Within DFT (r2SCAN), the (001) surface of Sc4FeAl3 (P4/mmm) is found to have a γ_surf of 1.45 J/m².
The (20-1) surface of Mn5Ga6 (C2/m) was studied in DFT (r2SCAN), where its γ_surf equals 1.20 J/m².
The (112̄0) face of Ca₄TeSe₃ (R3m) was studied in r²SCAN+rVV10, where its γ_surf equals 0.52 J/m².
The (114) face of ScRh₄In₃ (I4/mmm) was studied in r²SCAN+rVV10, where its γ_surf equals 1.72 J/m².
The (100) face of Ag₂ZnSnTe₄ (I4̄) was studied in r²SCAN+rVV10 (remark: perhaps lowered by a distortion), where its γ_surf equals 0.53 J/m².
Within r²SCAN+rVV10, the (111) face of Au₂TeSe₂ (C2/m) is found to have a γ_surf of 0.38 J/m².
The (100) face of MgZnO₂ (Pna2₁) was studied in DFT (r2SCAN), where its γ_surf equals 1.30 J/m².
The (110) face of Ca₈Ni (Fm3̄m) (spin polarization neglected) was studied in DFT (r2SCAN), where its γ_surf equals 0.52 J/m².
The (40-1) surface of InGa3O6 (Cm) was studied in DFT (r2SCAN) (remark: may be polar), where its γ_surf equals 1.03 J/m².
Within DFT (r2SCAN), the (130) face of SrY₂O₄ (strontium yttrate) (Cmcm) is found to have a γ_surf of 0.95 J/m².
The (010) face of ScGa₃N₄ (Cm) was studied in DFT (r2SCAN), where its γ_surf equals 1.60 J/m².
The (001) face of Sr₂HfO₄ (P4₂/ncm) was studied in DFT (r2SCAN), where its γ_surf equals 0.87 J/m².
The (011) surface of Ra4Al2O7 (P21/c) was studied in DFT (r2SCAN), where its γ_surf equals 0.79 J/m².
Within r²SCAN+rVV10, the (001) face of Zr₂CuSb₃ (P2₁/m) is found to have a γ_surf of 0.73 J/m².
Within DFT (r2SCAN), the (100) face of LiSr₃Ti₅Ta₃O₂₁ (Cmc2₁) is found to have a γ_surf of 1.08 J/m².
Within r²SCAN+rVV10, the (101̄4) face of KLaTe₂ (R3̄m) is found to have a γ_surf of 0.40 J/m².